otherwise H-terminated Si(001)-2×1, band of the bend of GeH bonded to Ge and two Si (2 modes per cell) at the reacting site after the step GeH4(g) → GeH3* + H* (at the two atoms of one dimer (bare Ge and bare Ge)), 2.4 nm² cell by DFT-PBEsol (remark: not checked against measurements; the product may have lower forms) -> infrared intensity (per cell, field normal to the surface) 0.4 km/mol
α-cristobalite SiO2(101) with 4.9 single silanols per nm², band of the antisymmetric N-C stretch of CH3 bonded to N (mixed with the rock of CH3 bonded to N; bend of OH bonded to Si; the lower in wavenumber of 2 such; one mode per cell) at the reacting site before the step O-Hf(C5H5)(NMe2)2* → O-HfH(C5H5)(NMe2)* + MeN=CH2 (earlier: HfCp(NMe2)3 binds at O-H and loses NMe2 as HNMe2), 1.6 nm² cell by rev-vdW-DF2 (remark: not checked against measurements) -> infrared intensity (per cell, field normal to the surface) 0.7 km/mol
β-Si3N4(0001) with 6.0 NH2/nm² and 6.0 NH/nm², band of the antisymmetric Mo-F stretch of F bonded to Mo (mixed with the motion of the slab's own bonds; the higher in wavenumber of 2 such; 2 modes per cell) at the reacting site after the step N-MoF5* + NH3 → N-MoF4(NH2)* + HF (earlier: MoF6 binds at N-H and loses F as HF; one surface proton had also moved), 1.5 nm² cell by rev-vdW-DF2 (remark: not checked against measurements; the product may have lower forms; less sure, as it couples to atoms that were held) -> infrared intensity (per cell, field normal to the surface) 76 km/mol
hydroxylated wurtzite ZnO(0001), with 5.6 bridging OH per nm², band of the O-H stretch of OH bonded to three Zn (2 modes per cell) at the reacting site before the step O-H* + SiMe3(NMe2) → O-SiMe3* + HNMe2, 1.1 nm² cell by rev-vdW-DF2 (remark: not checked against measurements; the slab has an unscreened polarization field) -> infrared intensity (per cell, field normal to the surface) 1.7 km/mol